Crystal & Space group & System & Method & Remark & Substitution energy E$_{sub}$ [eV] \\
\hline
Al$_3$InPAs$_3$ & Cm & Cd replacing In, 1-in-4 replacement & PET-OMat-S (machine-learned potential) & - & 0.6 \\
ZnHgTe$_2$ & R3m & In replacing Zn, 1-in-7 replacement & LDA & doubtful & 0.5 \\
PdPtGeSi & P2$_1$/m & Ga replacing Ge, 1-in-8 replacement & PBEsol & - & -0.5 \\
pyrochlore indium digermanate & - & Sn replacing In, 1-in-8 replacement & PBE+D3(BJ) & doubtful: it includes the strain energy of another functional's geometry & 1.2 \\
GeSi2N4 & Pm & Al substituting for Si (site 1 of 4), 1 in 8 & PBE & doubtful: it includes the strain energy of another functional's geometry & 1.2 \\
Ga$_4$InN$_5$ & I$\bar{4}$ & Se replacing N (next to 4 Ga), 1-in-15 replacement & LDA & doubtful: it includes the strain energy of another functional's geometry & 2.7 \\
Ti$_4$HfN$_5$ & R$\bar{3}$m & O replacing N (site 2 of 3), 1-in-20 replacement & r2SCAN & - & -1.6 \\
ZnS & Cm & P substituting for S (site 4 of 5), 1 in 15 & r²SCAN+SOC & doubtful: it includes the strain energy of another functional's geometry & 2.7 \\